r2SCAN+D3(BJ)-ATM predicts that a neutral Cu vacancy (site 1 of 4) in MgY3Cu8 (space group Cm) (36-atom cell, from the pure elements) (remark: doubtful: it includes the strain energy of another functional's geometry) has a defect formation enthalpy ΔHf of 1.34 eV. r2SCAN gives Mo2P (space group I4/mcm) a unit cell dimension a of 5.754 Å, a unit-cell parameter c of 5.065 Å, a density ρ of 8.829 g/cm³, a ⟨dNN⟩ of 2.495 Å and a P–neighbour distance averaged over the 10 closest atoms of 2.503 Å. r2SCAN predicts that NiAgCu2 intermetallic (space group No. 139) has an electronic DOS in a window of about ±0.2 eV centered on the Fermi energy of 0.432 states/eV per atom and a mean Fermi velocity ⟨vF⟩ of 5.843 10⁵ m/s. HISS predicts that Zr6FeCo5 intermetallic (space group No. 65) has an electronic DOS in a window of about ±0.4 eV centered on the Fermi energy of 0.343 states/eV per atom, a spin polarization around the Fermi energy of 47.22 % and a largest on-site spin moment of 2.103 μB. PBEsol predicts that a neutral Al vacancy defect (next to 10 Al and 2 Cr) in CrAl7 intermetallic (space group No. 225) (32-site supercell, μ_Al at the Al-rich limit) (remark: doubtful) has a defect formation enthalpy ΔHf of 0.96 eV. r2SCAN gives In at the Zn position in barium zinc phosphide (Ba3Zn2P4) (space group No. 12) (1-in-8 replacement) (remark: doubtful) a total magnetization of the cell of 0.330 μB and a largest on-site spin moment of 0.015 μB. r2SCAN gives Al4 Au8 Ba3 Sn4 Sr1 (space group No. 107) a volume of 24.1 Å³ per atom. r2SCAN predicts that a neutral Hf-on-Zr antisite defect (site 2 of 3) in hafnium zirconium niobium nitride (HfZr3NbN5) (space group No. 107) (periodic cell with 50 atoms) (remark: doubtful) has an electronic DOS in a window of about ±0.4 eV centered on the Fermi energy of 0.341 states/eV per atom. r2SCAN+rVV10 gives Zn at the Li position in cesium lithium mercury selenide (CsLiHgSe2) (space group No. 119) (1-in-5 replacement) an energy of substitution of 2.23 eV. HSE06 predicts that C substituting for P (site 4 of 5) in In5GaP5As (space group P3m1) (1 in 20) (remark: doubtful) has a calculated largest spacing between adjacent energy levels near the Fermi level of 0.907 eV, a total magnetization of the cell of 0.000 μB and a largest on-site spin moment of 0.000 μB. HSE06 gives the (10-10) surface plane of Cd2 Pb4 Se5 Te1 (space group No. 164) (3.7-Å-thick slab) a ⟨dNN⟩ of 2.694 Å, a height difference between the highest and lowest nuclei in the film of 4.083 Å and a shortest interatomic distance of 2.489 Å. PBEsol+D3 gives the (11-20) surface plane of cesium zinc arsenide (CsZnAs) (space group No. 187) (8.4-Å-thick slab) a VBM depth below vacuum of 3.00 eV. HISS+SOC gives barium strontium tungsten oxide (BaSrW2O8) (space group No. 119) a conduction-band effective mass of 1.01 m0. SCAN gives Sc2BiSbO8 (space group Immm) a volume of 12.3 Å³ per atom. r2SCAN predicts that a neutral Y vacancy (6-fold site) in YNi2Al3 (space group P6/mmm) (36-atom cell) has a mean radial shift ⟨Δr⟩ of the defect's first neighbours (negative if inward) of -0.038 Å and a maximum atomic displacement in the host lattice of 0.038 Å. r2SCAN+D3(BJ) predicts that Bi at the Te position (site 4 of 4) in hafnium tin telluride (HfSnTe4) (space group No. 36) (1-in-24 replacement) has an energy of substitution of 0.94 eV. OFR2 gives the (11-20) surface plane of rubidium hexafluorohafnate (space group No. 164) (12.2-Å-thick slab) a VBM depth below vacuum of 7.87 eV. HSE06 gives a neutral He interstitial in thallium manganese aluminum fluoride (TlMnAlF6) (space group No. 149) (periodic cell with 27 atoms) a maximum atomic displacement in the host lattice of 0.056 Å. HSE06 predicts that the (001) surface plane of iron nickel germanide (Fe5Ni6Ge) (space group No. 71) (10.5-Å-thick slab) has an electronic DOS in a window of about ±0.2 eV centered on the Fermi energy of 0.324 states/eV per atom and a spin polarization around the Fermi energy of -25.60 %. PBEsol predicts that Ti2Ta4Nb intermetallic (space group No. 2) has a lowest zone-centre optic mode frequency (negative when imaginary) of 67.10 cm⁻¹. PET-OMAD-S (machine-learned potential) gives Ta2TiSiC4 (space group P3m1) a second-order elastic constant C44 of 60.48 GPa, an isotropic Poisson ratio (VRH) of 0.326, a longitudinal sound velocity vl (polycrystalline) of 6.159 km s⁻¹, a transverse acoustic velocity vT in polycrystalline form of 3.128 km s⁻¹ and a Debye temperature ΘD from the average sound velocity of 446.0 K. r2SCAN+D3(BJ)-ATM+SOC gives Bi at the S position (site 5 of 7) in S7 Ta2 Te1 W2 (space group No. 156) (1-in-21 replacement) an energy of substitution of 2.33 eV. HSE06 predicts that lutetium scandium vanadium oxide (LuScV2O8) (space group No. 82) has a density ρ of 5.686 g/cm³, a ⟨dNN⟩ of 1.806 Å, a unit cell dimension a of 4.917 Å, a unit-cell parameter c of 10.87 Å, a Sc–neighbour distance averaged over the 8 closest atoms of 2.259 Å and a Lu–neighbour distance averaged over the 8 closest atoms of 2.317 Å. r2SCAN gives a sheet of Cu2MoSe4 (space group I-42m) (2 layers) a VBM depth below vacuum of 5.46 eV. r2SCAN+D3(BJ) gives HfZrI4Cl2 (space group C2) a volume of 35.5 Å³ per atom. rev-vdW-DF2 predicts that RbNaTlBi intermetallic (space group No. 160) (remark: doubtful: it includes the strain energy of another functional's geometry) has a heat of formation of -0.29 eV per atom. PET-MAD-S 1.6 (machine-learned potential) predicts that Ba4 S1 Se3 (space group No. 47) has a G_Hill of 25.29 GPa, a Young's modulus (Voigt–Reuss–Hill average) of 62.82 GPa and an isotropic Poisson ratio (VRH) of 0.242. vdW-DF-cx predicts that HfTiSe3Te (space group P21/m) (remark: doubtful: the average over energy may be far from the value at the Fermi level itself, and can even change the other way) has an electronic DOS in a window of about ±0.4 eV centered on the Fermi energy of 0.389 states/eV per atom. BEEF-vdW predicts that Sn at the Al position (site 1 of 3) in Co4CuAl5 intermetallic (space group No. 123) (doped with 10% tin) has an electronic DOS in a window of about ±0.4 eV centered on the Fermi energy of 0.494 states/eV per atom. vdW-DF-cx gives the (010) surface plane of hafnium ruthenium silicide (HfRuSi) (space group No. 62) (4.0-Å-thick slab) an electronic DOS in a window of about ±0.2 eV centered on the Fermi energy of 1.001 states/eV per atom. r2SCAN predicts that B at the C position (next to 3 Hf and 3 V) in hafnium vanadium carbide (Hf2VC3) (space group No. 164) (1-in-12 replacement) has an energy of substitution of 0.63 eV. r2SCAN gives titanium nickel silicide (Ti2Ni3Si4) (space group No. 64) a heat of formation of -0.71 eV per atom.